Simulation summary

CCSD(T)//ωB97X-D3(BJ) predicts that the gas-phase dissociation AsH2(OEt) → AsH2 + OEt (remark: not checked against measurements; a structure keeps a stray imaginary mode) has a BDE(0 K) of 2.88 eV. harmonic transition-state theory on rev-vdW-DF2 gives the reaction Ru(Me-amd)2(CO)* → Ru(Me-amd)(CO)* + Me-amd* on Ru(10-11) (Me-amd: N,N'-dimethylacetamidinate) (remark: this method missed its lab check on barriers; close to its periodic image, so may depend on the cell's size) a log₁₀(k_−1/s⁻¹), reverse step, per site with θ = 1 for each reacting adsorbate, T = 300 °C of 3.4. B2GP-PLYP-D3(BJ)//ωB97X-D3(BJ) predicts that gaseous PtF6⁺ (quartet, cation of: platinum hexafluoride) (remark: the doublet is spin-contaminated, so the true gap may differ much) has a ΔE_elec (doublet − quartet) of 0.25 eV. transition-state theory on r2SCAN+rVV10 predicts that the reaction C=C + H2O → C(OH)-CH of one molecule with one C=C bond in a-C:H with a hydrogen content of 36 at.% (simulation cell C96H54) (at one 1.37 Å bond picked for a low product, with the attacked C bonded to 1 H and 2 C, and the double bond's other C to 3 C at angles of 108° and 127° to the bond) (remark: not checked against measurements; the glass is a bond-switching model; no tunnelling or back reaction) has a log10 of the attempt frequency in s⁻¹ at 25 °C, including the zero-point energy factor of 10.7, a log10 of the rate constant in s⁻¹ from the pre-reaction complex at 400 °C of -10.5, a log10 of the rate in s⁻¹, normalized per bond, at the equilibrium gas loading for 1 bar and 400 °C of -12.7, a log10 of the attempt frequency in s⁻¹ at 400 °C, including the zero-point energy factor of 9.7, a log10 of the rate constant in s⁻¹ from the pre-reaction complex at 900 °C of -2.3 and a log10 of the rate in s⁻¹, normalized per bond, at the equilibrium gas loading for 1 bar and 900 °C of -5.3. r2SCAN + SOC + Boltzmann transport with a constant mean free path predicts that TaRhGe in Pnma, No. 62 (r2SCAN cell and atomic positions, with c > a > b) (remark: not checked against measurements) has a relative resistivity change in a transverse magnetic field (orbital effect, averaged over three axes, B times mean free path of 100 T nm) of 3.5 %, a relative resistivity change in a transverse magnetic field (orbital effect, averaged over three axes, B times mean free path of 1000 T nm) of 140 %, a longitudinal orbital MR ratio [ρ(B) − ρ(0)]/ρ(0) at Bℓ = 100 T nm, three-axis mean of 0.99 % and a longitudinal orbital MR ratio [ρ(B) − ρ(0)]/ρ(0) at Bℓ = 1000 T nm, three-axis mean of 19 %. r2SCAN-D4//ωB97X-D3(BJ) gives H atom loss from gaseous AlH2(CF3) to form AlH(CF3) (remark: not checked against measurements) a BDE(0 K) of 3.40 eV. binary-encounter-Bethe (BEB) theory on Hartree-Fock orbitals with an ωB97M-V threshold gives gaseous CF3SH (name: trifluoromethanethiol) (remark: not checked against measurements) a total electron-impact ionization cross section at 12 eV of 0.137 Å², a total electron-impact ionization cross section at 15 eV of 0.562 Å², a total electron-impact ionization cross section at 20 eV of 1.55 Å², a total electron-impact ionization cross section at 30 eV of 3.77 Å², a total electron-impact ionization cross section at 50 eV of 6.20 Å² and a total electron-impact ionization cross section at 70 eV of 7.12 Å². r2SCAN-D4/SMD//B3LYP-D4 gives the breaking of the germanium-germanium bond in GeF3-GeH3 (a molecular model of germanium) by liquid water (microsolvated by 3 additional waters, in pure water, associative channel) (remark: this method missed its lab check; in ωB97M-V/SMD it lies below a neighboring minimum, so is no barrier from that side) a ΔG_TS2 relative to the free reactants (Ge-O bond forming, T = 25 °C) of 22.4 kJ mol⁻¹. optB88-vdW//rev-vdW-DF2 gives an adlayer of CH3 on the Al-terminated (100) surface of RuAl (1.07 nm² of surface per periodic cell) (remark: not checked against measurements) a mean adsorption energy per adsorbate at 9.3 per nm² (negative values mean binding) of -2.00 eV, a mean adsorption energy per adsorbate at 10.2 per nm² (negative values mean binding) of -1.84 eV and a mean adsorption energy per adsorbate at 11.2 per nm² (negative values mean binding) of -1.67 eV. r2SCAN with semicore states predicts that a Zn atom (bonded to 5 O at 1.92 to 2.33 Å) in amorphous mixed oxide of indium, gallium and zinc in the atomic proportions 2:3:1 (defect-free quenched configuration #2) (remark: such values missed their lab check; a learned potential made the glass) has a ⁶⁷Zn C_Q of 28.0 MHz. DFT-r2SCAN predicts that Mg migration by the vacancy mechanism in wurtzite AlN in P63mc (path: the lowest for long-range travel within one plane, on Al's site, paired with a vacancy of Al, charge -4) (remark: the pair may not be bound; not checked against measurements) has a migration energy of 2.37 eV. DFT (LDA) predicts that wurtzite GaN with 16.7% Sc on the cation sublattice (single-domain (0001) epitaxial film, +2% biaxial strain, alloy modeled by one Ga40Sc8N48 SQS) (remark: the same calculation in r2SCAN+rVV10 missed its lab check) has a clamped-film piezoelectric coefficient d33,f along the film normal of 6.49 pm/V. r2SCAN+rVV10//rev-vdW-DF2 predicts that rhombohedral nickel carbide (remark: not checked against measurements) has a Gibbs energy of formation, harmonic approximation, 200 °C of 0.048 eV atom⁻¹, a Gibbs energy of formation, harmonic approximation, 300 °C of 0.045 eV atom⁻¹ and a Gibbs energy of formation, harmonic approximation, 400 °C of 0.042 eV atom⁻¹. r2SCAN+rVV10 with HSE06 band edges + a hydrogenic model with r2SCAN's band mass predicts that P on S's site in 3R-MoS2 in R3m (on the 3a site with 3 Mo neighbours at a mean 2.40 Å) (remark: this method missed its lab check) has a (-/0) acceptor level above the valence band of 0.08 eV and a (-/0) acceptor level below the conduction band of 1.34 eV. r2SCAN+rVV10 predicts that a loss peak (mostly the Ge-H stretch of GeH bonded to three Ge) in the infrared difference spectrum (after less before, reacting groups only, field normal to the surface, 20 cm-1 line width) of the step SiH3* → SiH* + H2(g) (at two bonded surface atoms (Ge-SiH3 and Ge-H)) on (110)-oriented germanium with hydrogen surface termination outside the reaction site (cell covering 1.4 square nanometres) (remark: the product may have lower forms) has a harmonic vibrational wavenumber ν̃ of 2060 cm^-1. HSE06 ΔSCF on r2SCAN geometries predicts that an In atom (with a share of the trapped electrons; neighbours O at 2.18, 2.24, 2.40, 2.44 and 2.44 Å; nearest metal Ga at 2.64 Å; 4.46 Å from the defect) at interstitial H (charge -1; as a hydroxyl; nearest metals Ga at 2.4 Å, Zn at 2.6 Å, Ga at 2.6 Å, In at 2.7 Å and In at 2.9 Å) in amorphous phase of InGaZnO4 (3 K/ps quench) (remark: not checked against measurements; a learned potential made the glass; metals trap two of the electrons, and in HSE06 such forms are almost never as stable as charge +1; includes a lasting rearrangement of the glass; without the cell's charged background, about 0.2 eV higher per unit of positive charge) has a ΔE_B(In 3d) with respect to the pristine-film In average of -0.10 eV.